Calculated properties

Q: What does r2SCAN+rVV10 give for Ca3AsBr2Cl in P4/mmm?
A: The VB1–VB2 splitting is 0.00 eV.

Q: What does r2SCAN+rVV10 give for C18H10F12I2N2 in P-1?
A: The VB1–VB2 splitting is 0.30 eV.

Q: What does r²SCAN give for Ce1 Na2 O4 Sr1 in P2/m?
A: The VB1–VB2 splitting is 0.26 eV.

Task: estimate the r2SCAN+rVV10 result for C20H8F6O6 in P-1.
Answer: VB1–VB2 splitting 0.10 eV

Task: estimate the r²SCAN result for F4 K1 Tl1 Zn1 in I4mm.
Answer: VB1–VB2 splitting 0.69 eV

Q: What does r2SCAN+rVV10 give for I6 In2 Na1 Pm1 in R3?
A: The VB1–VB2 splitting is 0.11 eV.

Q: What does r²SCAN give for F7 In2 Rb1 Zn2 in R32?
A: The VB1–VB2 splitting is 2.64 eV.

Task: estimate the r²SCAN result for Ba1 Ce1 O8 V2 in P-3m1.
Answer: VB1–VB2 splitting 0.06 eV